Computed values

zinc-blende SiC (3C, F-43m) with 3.7% In substitution on the C sublattice (1.8×10²¹ dopants/cm³), periodically doped with neutral impurities, r2SCAN cell parameters from before doping, excluding SOC by TASK on r2SCAN geometries (remark: not checked against measurements) -> calculated mean energy of the minority-spin In p level in the gap (above the valence band edge) 1.94 eV, calculated bottom of the minority-spin In p level in the gap (above the valence band edge) 1.06 eV, calculated top of the minority-spin In p level in the gap (above the valence band edge) 2.59 eV, filling of the minority-spin In p level in the gap 74 %, share on In of the minority-spin In p level in the gap 32 %